We ran HSE06 hybrid DFT on substitutional P on the Se site in freestanding GaSe monolayer and found that its charge state with the lowest formation energy at midgap EF is -1 e, its highest accessible stable charge state q is 1 e and its lowest stable charge state is -1 e.